[r2SCAN+rVV10 + harmonic transition-state theory on rescaled r2SCAN geometries and vibrations] Ni3Si in Pm-3m, C migration by the interstitial mechanism, under 1 bar each of CH4 and H2, as if the solution stayed dilute and no compound formed (remark: not checked against measurements): base-10 logarithm of the permeability in atoms per meter per second at 100 °C = -33.4, base-10 logarithm of the permeability in atoms per meter per second at 400 °C = -5.9, base-10 logarithm of the permeability in atoms per meter per second at 800 °C = 7.2
[PBEsol (partly with r2SCAN force constants) + T-matrix and Boltzmann transport] silicon-I, point defect N(Si), -1 charge state, N displaced from the lattice site on relaxation, without phonon–carrier scattering (remark: the same calculation in r2SCAN missed its lab check on dopants that give free carriers; rough, as it's largely extrapolated to long waves; from a small supercell, whose images affect the defect strongly; sensitive to a small gap between the defect's levels): κL at 300 K with 1 × 10²¹ defects/cm³ = 17.9 W/(m K)
[DFT-HSE06] polar orthorhombic (Pca21) ZrO2 with In on 6.25% of the cation sites and Nb on 6.25% of the cation sites, stress-free, one quasi-random Zr28In2Nb2O64 cell: ⟨ε^S⟩, static relative permittivity = 25.6, long-axis (a) static dielectric constant, strain-clamped = 21.2, low-frequency dielectric constant along [010], clamped cell = 27.9, ε33^S (static, polar axis c) = 27.7
[ωB97M-V//ωB97X-D3(BJ)] gas-phase abstraction Rh(cod)Cp + CH3 → Rh(cyclo[CH2CH2CHCHCH2CHCHCH])Cp + CH4, cod: 1,5-cyclooctadiene (remark: this method missed its lab check on transition metals' reaction enthalpies): enthalpy change from reactants to products at 298 K = -67.6 kJ mol⁻¹, reaction Gibbs energy ΔrG at 100 °C and 1 bar = -68.3 kJ mol⁻¹, reaction Gibbs energy ΔrG at 200 °C and 1 bar = -68.4 kJ mol⁻¹, reaction Gibbs energy ΔrG at 300 °C and 1 bar = -68.4 kJ mol⁻¹, reaction Gibbs energy ΔrG at 400 °C and 1 bar = -68.5 kJ mol⁻¹
[harmonic transition-state theory on rev-vdW-DF2] surface dissociation step CH3CH2CH3* + * → CH3CHCH3* + H* on N/Ti-terminated TiN(100) (remark: this method missed its lab check on barriers): log10(kf/s⁻¹) at 200 °C = -2.6, log10(kf/s⁻¹) at 300 °C = -0.1, log10(kf/s⁻¹) at 400 °C = 1.6, log10(k_rev/s⁻¹) at 300 °C, per site at unit coverages = 8.9, log10 of the reaction probability per incident gas molecule at 300 °C = -12.7
[HSE06 on r2SCAN+rVV10 geometries] ZnO in the NaCl (B1) structure containing 50% magnesium on the metal sites, cell and ions relaxed to zero stress, single Zn24Mg24O48 SQS cell (remark: not checked against measurements): valence band top measured from that of the wurtzite phase, using anion alignment = 0.35 eV, conduction band edge position relative to the wurtzite conduction band edge, aligned at the anions = 0.89 eV
[DFT-PBEsol] rhodium (Rh) in Fm-3m, Sn solute substituting for Rh at the 60° dislocation with Burgers vector 1/2⟨110⟩, slip vector 1/2⟨110⟩ on (111), line sense along ⟨110⟩, one defect per 8.0 Å of dislocation length: nearest-neighbor distance of Sn in the bulk = 2.7 Å, Löwdin partial charge of Sn in bulk material = -0.21 e
[r2SCAN+rVV10] AlMe3 adsorbed on bare cubic TaN(100), distorted, non-dissociative adsorption, θ = 0.65 nm⁻² (remark: the thin slab distorts; the surface is metastable, as it has a lower form): adsorbate net charge from Bader analysis = 0.12 e, Φ(with adsorbate) − Φ(without adsorbate) = -0.13 eV
[DFT-r2SCAN] Cu in Fm-3m, Mo-B pair (Mo on Cu's site and interstitial B), 108-site supercell (remark: not checked against measurements; the lone B has another site of nearly the same energy; only an order of magnitude, with no vibrational entropy): log₁₀ K_pair at 100 °C (dilute-limit equilibrium ratio of pair concentration to the product of isolated-solute concentrations, all per host atom) = 9.5, log₁₀ K_pair at 400 °C (dilute-limit equilibrium ratio of pair concentration to the product of isolated-solute concentrations, all per host atom) = 5.7
[PBEsol on r2SCAN+rVV10 geometries] 4-formula-unit perovskite SrTiO3 cell containing 1 Y and 1 Ta in place of Ti atoms, zero-stress geometry in P1, lowest-energy atomic arrangement found, axes chosen so that apc ≤ bpc ≤ cpc (remark: not checked against measurements): mean Z*aa(Y) = 4.85 e, average Y Born charge Z* parallel to b = 4.52 e, Born effective charge along c averaged over all Y ions = 4.51 e, mean Z*aa(Ta) = 7.53 e, average Ta Born charge Z* parallel to b = 6.68 e, Born effective charge along c averaged over all Ta ions = 6.70 e
[transition-state theory on HSE06-D3(BJ)//r2SCAN+rVV10] AlN(0001), with NH2 on three in four of the top Al atoms and NH3 on the rest, carrying the product of Ru(tmm)(CO)3 → Ru(tmm)(CO)2* + CO, H2 adsorbed, cell footprint 1.00 nm² (remark: not checked against measurements; the polar slab has an unscreened field; the precursor's own reaction is doubtful): Arrhenius desorption activation energy of the intact molecule at 250 °C = 0.00 eV, log10 of the rate coefficient for molecular desorption in s⁻¹ at 150 °C = 12.2, log10 of the rate coefficient for molecular desorption in s⁻¹ at 250 °C = 12.2, log10 of the rate coefficient for molecular desorption in s⁻¹ at 350 °C = 12.2, log10 of the rate coefficient for molecular desorption in s⁻¹ at 450 °C = 12.2
[DFT-HSE06] diamond-cubic Ge in Fd-3m, W on Ge's site, in its lowest form at each charge (remark: the spin is unsure): lowest principal elastic dipole moment at charge -1 and EF = Ev (positive sign: defect expands the lattice) = 1.5 eV, intermediate principal value of the elastic dipole tensor (positive = expansive) for charge state -1, Fermi level at the VBM = 1.5 eV, highest elastic dipole principal value for the defect with charge -1, Fermi level at the top of the valence band (expansion positive) = 3.0 eV
[transition-state theory on r2SCAN+rVV10] monoclinic ZrO2(-111), hydroxylated (4.5 bridging OH per nm²), reaction O-H* + HfCl4 → O-HfCl3* + HCl at a full inhibitor layer of butylphosphonic acid (bound by BuPO3H2 + OH* → PC4H10O3* + H2O; 4.5 per nm²), less one molecule per cell,, 10 Pa gas pressure, 1.33 nm² cell (remark: not checked against measurements; from a constrained structure, not a true saddle; the reference layer relaxed to a lower form; the true top may be higher; with estimated vibrations): log10 of the pre-exponential factor for the reaction from the adsorbed state in s⁻¹ at 250 °C = 12.3, log10 k_fwd (k_fwd in s⁻¹, adsorbed reactant) at 250 °C = 6.5
[PBE0-D3(BJ)/SMD//B3LYP-D4] Si–N bond cleavage in Si(NH2)3-NHSi(CH3)3 (a cluster model of SiCN) by H3PO4 in aqueous solution, 3 extra explicit H2O, [etchant] = 1 M, associative pathway (remark: this method missed its lab check): free energy of the pre-reaction complex with respect to the isolated reactants at 25 °C = -34.0 kJ mol⁻¹, Gibbs free energy of the first transition state (Si-O bond formation) relative to the separated reactants at 25 °C = -6.4 kJ mol⁻¹, Gibbs free energy of the first intermediate (adduct) relative to the separated reactants at 25 °C = -19.1 kJ mol⁻¹, ΔG(IM2) relative to isolated reactants (adduct, T = 25 °C) = -53.8 kJ mol⁻¹, G(INT3, adduct) − G(separated reactants) at 25 °C = -69.4 kJ mol⁻¹, Gibbs free energy change at 25 °C from the separated reactants to transition state 4 (H-transfer step) = -61.0 kJ mol⁻¹
[DFT-HSE06] amorphous Ga2O3 with one O atom replaced by F (remark: a learned potential made the glass; not checked against measurements): spread (1σ) of the +1/-1 defect transition level over sites = 0.21 eV
[DFT-HSE06] O vacancy with added F near the amorphous SiO2/amorphous InGaZnO4 interface (model 2), 5.7 Å deep in a-SiO2, measured from interface 2 (remark: one site in one model; shallow levels aren't counted): stable charge state q for any EF in the a-InGaZnO4 gap = 1 e
[CCSD(T)//ωB97X-D3(BJ)] the gas-phase dissociative electron attachment e⁻ + GaMe(iBu) → GaMe + iBu⁻ (remark: not checked against measurements): thermochemical threshold Eth(0 K) = 1.17 eV
[rev-vdW-DF2] elementary step AlH3* → AlH2* + H* on the Al-terminated (110) surface of γ-TiAl (remark: this method puts whole depositions too far uphill): reaction energy with each species adsorbed separately = -0.42 eV
[DFT-r2SCAN] interstitial H in a stack of orthorhombic Hf0.5Zr0.5O2 between W(001) electrodes with 6.0 more O per nm², in the electrode's outer plane at interface 1, 7.5×10¹³ per cm² (remark: one site in one model): nearest-neighbor distance of the H atom, to W = 1.86 Å, Bader charge on H = -0.47 e
[r2SCAN+rVV10] amorphous HfO2 with 6.7 OH per nm², reaction Ru(PhEt)(Et-chd) → Ru(PhEt)* + Et-chd (Ru(PhEt)(Et-chd) = (1-ethyl-1,4-cyclohexadiene)(ethylbenzene)ruthenium), 1.19 nm² cell (remark: not checked against measurements; one patch of a glass that a learned potential made): energy of the adsorbed products relative to the separated reactants = 0.40 eV, ΔEr for non-interacting reactants going to non-interacting products = 1.25 eV, desorption energy of the gaseous by-product = 0.85 eV
[DFT-r2SCAN] Al3Sc in Pm-3m, H migration by the interstitial mechanism, at the highest saddle for diffusion in three dimensions, H next to 2 Al and 1 Sc: ħω of H (softer of two modes perpendicular to the path, fixed host) = 148 meV, vibrational quantum of H for the higher of two modes orthogonal to the reaction coordinate (rigid host) = 189 meV
[DFT-r2SCAN] Σ19 (331)[1-10] symmetric tilt grain boundary in CsCl-type IrAl (remark: not checked against measurements): excess energy of the grain boundary per unit area = 1.665 J/m², ΔV/A = 0.47 Å
[transition-state theory on HSE06-D3(BJ)//r2SCAN+rVV10] amorphous TiO2 with 4.1 OH per nm², HfCl4 adsorbed on a full inhibitor layer of acetylacetone (enol) (bound by Hacac + OH* → C5H7O2* + H2O; 2.0 per nm²), less one molecule per cell,, 1.46 nm² cell (remark: not checked against measurements; a better pose may have been missed; one patch of a glass that a learned potential made; with estimated vibrations): Arrhenius desorption activation energy of the intact molecule at 250 °C = 1.96 eV, log10 of the rate coefficient for molecular desorption in s⁻¹ at 150 °C = -5.3, log10 of the rate coefficient for molecular desorption in s⁻¹ at 250 °C = -0.8, log10 of the rate coefficient for molecular desorption in s⁻¹ at 350 °C = 2.2
[harmonic transition-state theory on RPBE//rev-vdW-DF2] reaction Si(CH3)(OC(CH3)(CHC(CH3)(O)))* → acac* + SiCH3* on Ru(0001), acac: acetylacetonate: log10(kf/s⁻¹) at 200 °C = 9.1, log10(kf/s⁻¹) at 300 °C = 9.9, log10(kf/s⁻¹) at 400 °C = 10.5, log10(k_rev/s⁻¹) at 300 °C, per site at unit coverages = 7.8
[RPBE on rescaled r2SCAN geometries] RhSi in Pnma, O trapped at a vacancy of Rh, O next to 3 Si (remark: not checked against measurements): ZPE-uncorrected E_bind(O_i–vacancy) with attraction taken as positive = 2.79 eV, energy released when the vacancy captures an interstitial O atom (positive if exothermic, with r²SCAN zero-point correction) = 2.78 eV
[DFT-r2SCAN] amorphous oxide with a metal composition of In:Ga:Zn = 3:1:1, Zn atom (bonded to 5 O; to 4 O without the defect; 3.68 Å from the defect) at an O vacancy holding one H (charge -1; as H on metal; the missing O was bonded to 2 In and 1 Zn; nearest metals In at 1.6 Å, In at 2.1 Å, In at 2.2 Å, Zn at 2.6 Å and Zn at 3.1 Å) (remark: such values missed their lab check; a learned potential made the glass; it may ionize in a larger cell; metals trap two of the electrons, and in HSE06 such forms are almost never as stable as charge +1): C_Q (e²qQ/h) of ⁶⁷Zn = -15.4 MHz, ηQ = 0.75
[DFT-PBEsol] SrTiO3 (perovskite, 8 f.u. cell, 3 La in place of Sr, 3 Al in place of Ti), single SQS, zero stress, space group P1, pseudocubic axes with a ≤ b ≤ c (remark: not checked against measurements): length of lattice vector a = 3.833 Å, lattice constant b = 3.834 Å, c-axis length = 3.874 Å, formula unit volume Vfu = 56.93 Å3, average bond angle at the anions bridging octahedra = 169.7 °
[DFT-r2SCAN] a-GaZnO (Ga:Zn = 2:1), Zn atom (neighbours O at 1.93, 1.98, 2.04 and 2.09 Å; nearest metal Ga at 2.81 Å; 4.63 Å from the defect) at an O vacancy (charge +1; the missing O was bonded to 2 Ga and 1 Zn; nearest metals Ga at 1.9 Å, Zn at 2.3 Å, Ga at 2.4 Å, Ga at 2.9 Å and Ga at 3.3 Å) (remark: a learned potential made the glass; this form is never the stable one in HSE06): s contribution to the local spin moment in the PAW sphere = 0.002 electrons, spin-up minus spin-down p occupancy of the atom's PAW sphere = 0.000 electrons, local d spin magnetization in the PAW sphere = 0.003 electrons
[r2SCAN + spin-orbit coupling] Y2Ni2In in Cmmm, r2SCAN structure, axes c < a < b: ballistic conductance per unit area across the (001) plane = 0.501 ×10¹⁵ S/m², ballistic conductance per unit area across the (100) plane = 0.584 ×10¹⁵ S/m², ballistic conductance per unit area across the (010) plane = 0.275 ×10¹⁵ S/m², ballistic conductance per unit area across the (110) plane = 0.582 ×10¹⁵ S/m², ballistic conductance per unit area across the (101) plane = 0.624 ×10¹⁵ S/m², ballistic conductance per unit area across the (011) plane = 0.502 ×10¹⁵ S/m²
[DFT-PBEsol] polar orthorhombic (Pca21) HfO2 with Si on 3.12% of the cation sites and Sn on 3.12% of the cation sites, stress-free, one quasi-random Hf30SiSnO64 cell (remark: not checked against measurements): average ion-clamped dielectric constant ε∞ = 5.09
[r2SCAN + T-matrix and Boltzmann transport] beta-Si3N4 in P63/m, Y on Si's site, charge -1, no free-carrier scattering, averaged over directions (remark: this method missed its lab check on dopants that give free carriers; the defect's scattering is probably a little low; this method makes the pure crystal's conductivity far too high): 300 K lattice thermal conductivity at a defect density of 1E17 cm-3 = 203 W/(m K), κL at 300 K with 1 × 10¹⁸ defects/cm³ = 190 W/(m K), κph (T = 300 K, n_def = 1 × 10¹⁹ cm⁻³) = 134 W/(m K), lattice heat conductivity for 1 × 10²⁰ defects per cubic centimetre at 300 K = 54.5 W/(m K)
[RPBE] nickel (Ni) in Fm-3m, F interstitial at the 1/2⟨110⟩ edge dislocation, slip vector 1/2⟨110⟩ on (111), line sense along ⟨112⟩, one defect per 8.7 Å of dislocation length: shortest bond length of F at the dislocation core = 2.02 Å, Löwdin Q(F), core site = -0.59 e, m_Hirshfeld(F) at the dislocation core = 0.07 μB, distance of the lowest-energy site from the dislocation core centre = 3.1 Å, ΔV/V (Voronoi) of its most favorable site in the clean core = 4.5 %